First-principles data

With r2SCAN meta-GGA, we obtain for Ti<sub>4</sub>Sb<sub>2</sub>N (No. 139) a magnetization M of 0.00 Bohr magnetons per atom.
With r2SCAN+rVV10, we obtain for PtPoO<sub>4</sub> (No. 60) a magnetization M of 0.00 Bohr magnetons per atom.
With r2SCAN meta-GGA, we obtain for Nb<sub>3</sub>B<sub>2</sub>C (No. 65) a magnetization M of 0.00 Bohr magnetons per atom.
Calculations on AlGa<sub>4</sub>As<sub>5</sub> (No. 82) with r2SCAN meta-GGA yield a magnetization M of 0.00 Bohr magnetons per atom.
Calculations on InAgPdGd (No. 216) with r2SCAN meta-GGA yield a magnetization M of 0.00 Bohr magnetons per atom.
With r2SCAN meta-GGA, we obtain for TcK<sub>2</sub>I<sub>6</sub> (No. 14) a magnetization M of 0.00 Bohr magnetons per atom.
Calculations on CaCO<sub>3</sub> (No. 14) with r2SCAN meta-GGA yield a magnetization M of 0.00 Bohr magnetons per atom.
With r2SCAN+rVV10, we obtain for PbO (Pnma) a magnetization M of 0.00 Bohr magnetons per atom.
Calculations on CaMg2Cu3As3 (R3m) with HSE06 hybrid DFT yield a magnetization M of 0.00 Bohr magnetons per atom.
Calculations on La2LuCoO6 (P21/c) with r2SCAN meta-GGA yield a magnetization M of 0.00 Bohr magnetons per atom.
Calculations on PdNiMn (No. 44) with DFT (PBE) yield a magnetization M of 0.00 Bohr magnetons per atom.
Calculations on anti-Ruddlesden–Popper Ba4As2O (I4/mmm) with r2SCAN+rVV10 yield a magnetization M of 0.00 Bohr magnetons per atom.
With HSE06 hybrid DFT, we obtain for LiAlC<sub>2</sub>O<sub>6</sub> (No. 163) a magnetization M of 0.00 Bohr magnetons per atom.
With r2SCAN meta-GGA, we obtain for CaZn2F6 (Aea2) a magnetization M of 0.00 Bohr magnetons per atom.
Calculations on TlCs<sub>2</sub>F<sub>5</sub> (No. 123) with r2SCAN meta-GGA yield a magnetization M of 0.00 Bohr magnetons per atom.
Calculations on BaCO<sub>3</sub> (No. 113) with HSE06 hybrid DFT yield a magnetization M of 0.00 Bohr magnetons per atom.
Calculations on Be<sub>2</sub>H<sub>4</sub>NBr (No. 5) with r2SCAN+rVV10 yield a magnetization M of 0.00 Bohr magnetons per atom.
Calculations on Ba3MnFe2O9 (P-3m1) with r2SCAN meta-GGA (remark: the magnetic order is undecided) yield a magnetization M of 0.42 Bohr magnetons per atom.
Calculations on Sn<sub>2</sub>GaSr (No. 129) with r2SCAN meta-GGA yield a magnetization M of 0.00 Bohr magnetons per atom.
Calculations on MnSbF<sub>7</sub> (No. 12) with r2SCAN+rVV10 yield a magnetization M of 0.00 Bohr magnetons per atom.
Calculations on Ra2FePdO6 (P2/c) with r2SCAN+U yield a magnetization M of 0.00 Bohr magnetons per atom.
Calculations on TaInO<sub>3</sub> (No. 146) with r2SCAN meta-GGA yield a magnetization M of 0.00 Bohr magnetons per atom.
With r2SCAN+rVV10, we obtain for ThMnSe<sub>3</sub> (No. 63) a magnetization M of 0.00 Bohr magnetons per atom.
With r2SCAN meta-GGA, we obtain for AlOs<sub>3</sub>Sc<sub>2</sub> (No. 194) a magnetization M of 0.00 Bohr magnetons per atom.
Calculations on YF<sub>3</sub> (No. 194) with r2SCAN+rVV10 yield a magnetization M of 0.00 Bohr magnetons per atom.
Calculations on Y2Co15Zn2 (R-3m) with r2SCAN meta-GGA yield a magnetization M of 1.32 Bohr magnetons per atom.
With r2SCAN+U, we obtain for sarcopside-type Ni<sub>3</sub>P<sub>2</sub>O<sub>8</sub> (remark: the magnetic order is undecided) a magnetization M of 0.15 Bohr magnetons per atom.
With DFT (PBE), we obtain for Bi<sub>2</sub>Rb (No. 194) a magnetization M of 0.00 Bohr magnetons per atom.
With r2SCAN meta-GGA, we obtain for Li<sub>4</sub>NaF<sub>5</sub> (No. 139) a magnetization M of 0.00 Bohr magnetons per atom.
With DFT (PBE), we obtain for CrAsO<sub>4</sub> (No. 14) a magnetization M of 0.00 Bohr magnetons per atom.
With r2SCAN meta-GGA, we obtain for Co<sub>4</sub>As<sub>3</sub>S<sub>5</sub> (No. 146) a magnetization M of 0.08 Bohr magnetons per atom.
Calculations on BiOBr (Pnma) with r2SCAN meta-GGA yield a magnetization M of 0.00 Bohr magnetons per atom.